{"formula": "HfW7", "sg": "P4/mmm, tetragonal", "xc": "r²SCAN", "total magnetic moment per atom [μ_B/atom]": 0.00}
{"formula": "delafossite LuAgO2", "xc": "r2SCAN+rVV10", "density [g/cm^3]": 8.48, "energy above the convex hull of competing phases [meV atom⁻¹]": 10, "atomization energy per atom [eV atom⁻¹]": 5.86}